First-principles data

AsNSc2 (#123) was studied in PBEsol, where its volume per atom equals 15.7 Å^3/atom.
Al2Cu2S3Se (#5) (-1% axial strain in the [010] direction) was studied in PBEsol, where its volume per atom equals 18.7 Å^3/atom.
Within GFN1-xTB (tight binding), ordered Si0.375Ge0.625 (#38) is found to have a volume per atom of 23.4 Å^3/atom.
Within r2SCAN, GeSi4Sn (#156) (external pressure of 2 GPa) is found to have a volume per atom of 22.2 Å^3/atom.
Al3Ga2InSb6 (#156) was studied in HISS+SOC, where its volume per atom equals 29.6 Å^3/atom.
Within SevenNet-l3i5 (machine-learned potential), AlRuTi (#107) is found to have a volume per atom of 14.8 Å^3/atom.
CuHf2Rh (#123) was studied in r2SCAN, where its volume per atom equals 17.0 Å^3/atom.
Within optB86b-vdW, AlN3Y2 (#71) ((010) plane strained biaxially by +2.4%) is found to have a volume per atom of 13.1 Å^3/atom.